Computed values

With HSE06 on r²SCAN geometries, we obtain for a Zn atom (bonded to 5 O at 1.94 to 2.16 Å) in amorphous InGaZnO4 (defect-free, quenched sample 2) (remark: such values missed their lab check; a learned potential made the glass) a quadrupole coupling C_Q of ⁶⁷Zn of -20.7 MHz.
Calculations on a chromium substitutional on silicon in alpha-quartz SiO2 (charge 0, spin 1, about C2 symmetry, nucleus: O with 1 Si at 1.62 Å and 1 Cr at 1.74 Å, 1.74 Å from the atom with the most spin, mean of 2 alike, the lower in isotropic coupling's size of 2 such) with DD-PBE0 on HSE06 geometries yield an isotropic ¹⁷O hyperfine coupling a of 1.84 MHz, an axial ¹⁷O hyperfine coupling b (A∥ = a + 2b) of 3.47 MHz, a quadrupole coupling eQVzz/h of ¹⁷O of -4.66 MHz and a net spin on the atom (in its Voronoi cell) of 0.036 electrons.